We ran harmonic transition-state theory on rev-vdW-DF2 on dissociation of adsorbed CH2C(C)CH into adsorbed CH2CC and CH on the Al-terminated (110) surface of D0₂₃ ZrAl3 (remark: this method missed its lab check on barriers) and found that its log10 of the forward rate constant in s⁻¹ (200 °C) is -2.4, its log10 of the forward rate constant in s⁻¹ (300 °C) is 0.5, its log10 of the forward rate constant in s⁻¹ (400 °C) is 2.6 and its log10 of the backward rate constant in s⁻¹ (300 °C, per site at unit coverages) is 3.3.